Within LDA, ordered GaP0.25As0.5Sb0.25 (space group P-4m2, #115) is found to have a hole conductivity effective mass (directional harmonic mean) of 0.075 m0, an arithmetic mean of the Voigt and Reuss shear moduli of 42.44 GPa, a modulus of elasticity (Hill average) of 106.9 GPa, an elastic constant C11 of 139.6 GPa and an elastic constant C12 of 28.99 GPa.

Within AK13, Y3BiO7 (space group Cmcm, #63) is found to have a hole conductivity effective mass (directional harmonic mean) of 1.778 m0.

ordered Cd0.25Hg0.25Zn0.5S (space group R3m, #160) was studied in PBEsol+U, where its hole conductivity effective mass (directional harmonic mean) equals 0.357 m0.

ZnSiSbAs (space group I2_12_12_1, #24) was studied in r2SCAN, where its hole conductivity effective mass (directional harmonic mean) equals 0.137 m0, its highest Gamma-point phonon wavenumber of the calculated cell equals 366.6 cm-1 and its mixing energy relative to ZnSiAs2 and ZnSiSb2 in the I-42d structure equals 36.05 meV atom⁻¹.

Within PBEsol, FrLaS2 (space group P63/mmc) is found to have a hole conductivity effective mass (directional harmonic mean) of 0.859 m0, an arithmetic mean of the Voigt and Reuss shear moduli of 20.60 GPa, a modulus of elasticity (Hill average) of 52.78 GPa, an elastic constant C11 of 69.54 GPa and an elastic constant C12 of 27.24 GPa.

CsInBr2 (space group C2/c) was studied in LDA (remark: doubtful: it relaxed to a cell whose proportions differ from the given one's by over 8%), where its hole conductivity effective mass (directional harmonic mean) equals 0.525 m0.

Within TASK, CaMgSe2 (space group R3m) is found to have a hole conductivity effective mass (directional harmonic mean) of 0.541 m0.

Within TASK, TlHgInCl6 (space group P312) is found to have a hole conductivity effective mass (directional harmonic mean) of 1.205 m0.

Within PBEsol, Rb2TiCl2I4 (space group C2/m, #12) is found to have a hole conductivity effective mass (directional harmonic mean) of 1.054 m0, an arithmetic mean of the Voigt and Reuss shear moduli of 5.68 GPa, a modulus of elasticity (Hill average) of 14.75 GPa, an isotropic Poisson ratio (VRH) of 0.299 and a longitudinal sound speed in the polycrystalline material of 2.163 km/s.

Within PBEsol, rutile tin dioxide is found to have a hole conductivity effective mass (directional harmonic mean) of 1.390 m0.

Within HSE06, Zn2SnSe4 (space group P-42m, #111) is found to have a hole conductivity effective mass (directional harmonic mean) of 0.366 m0.

CsNaHgSe2 (space group I-4m2, #119) was studied in mBJ, where its hole conductivity effective mass (directional harmonic mean) equals 0.698 m0.